Calculated properties

Calculations on a neutral vacancy on the nitrogen sublattice (V_N) in Mn3AuN (space group Pm-3m, #221) (cell size N_atoms = 35) with PBEsol+DMFT (remark: not the ground state) yield a largest lasting moment of a d shell in the paramagnet of 3.778 μB and a largest instantaneous moment of a d shell of 3.894 μB.
Calculations on a bismuth-for-lead substitution (Bi_Pb) (site 2 of 3) in MgPb3Sn2Se6 (space group P3m1, #156) (11.1% Bi doping) with DFT-r2SCAN yield a theoretical gap between filled and empty levels of 0.000 eV.